DFT results

formula & case & functional & remark & result \\
\hline
unsupported (100) thin film of β-phase (C2/m) Ga2O3 with a thickness of 6 cation layers & subsurface-doped with 1 Al for Ga per 35 Å² cell (second cation layer), 2×1, clean, cell for indices 12.2 × 3.0 × 5.8 Å & one-shot HSE06 on r2SCAN+rVV10 orbitals and geometries & not checked against measurements & solution energy (taking up corundum and giving off β-Ga2O3) 0.099 eV per Al \\
a free-standing (101) film of 6 cation layers cut from tetragonal (P42/nmc) ZrO2 & indexed on a 3.6 × 3.6 × 5.2 Å cell, 1×2 cell, bare, doped with 2 Al for Zr and 1 O vacancy per 91 Å² cell, dopants in the outermost cation layer & r2SCAN+rVV10 & not checked against measurements & E_sol (α-Al2O3 and m-ZrO2 references) 0.629 eV per Al; change in vacuum-level discontinuity on dopant incorporation (surface near the dopants minus remote surface) 0.07 eV \\
vacuum-separated HfO2 (001) slab containing 6 cation planes and constructed from the antipolar orthorhombic structure (space group Pbca) & bare surfaces, (hkl) referred to 10.0 × 5.2 × 5.0 Å, 1 Al-for-Hf substitution and 1 H interstitial per 52 Å² cell, dopants in the second cation layer & r2SCAN+rVV10 & not checked against measurements; includes a lasting rearrangement of the host; includes a move of the H to the surface & energy of solution of aluminum from corundum and H2O, forming monoclinic HfO2 -0.750 eV per Al; change in vacuum-level discontinuity on dopant incorporation (surface near the dopants minus remote surface) -1.01 eV \\